DFT results

[r2SCAN] Sc2Pd4CuSn in R-3m: reflectance at 450 nm = 42 %, reflectance at 550 nm = 36 %, reflectance at 633 nm = 49 %, reflectance at 650 nm = 52 %